YSi(111)/NaCl(100) / r²SCAN+rVV10 (remark: this method failed a lab check: work of separation) / W_sep 0.374 J m-2
SnO(001)/SiGe(110) / r²SCAN+rVV10 / W_sep 0.769 J m-2 / minimum distance across the interface d_min 2.61 Å / interfacial dipole shift -0.931 eV
Fddd TiGe2(111) on Fm-3m MgO(100) / r²SCAN+rVV10 (remark: this method failed a lab check: work of separation) / W_sep 0.401 J m-2
Hf(10-11)/B4C(010) / r²SCAN+rVV10 (remark: this method failed a lab check: work of separation) / W_sep 5.23 J m-2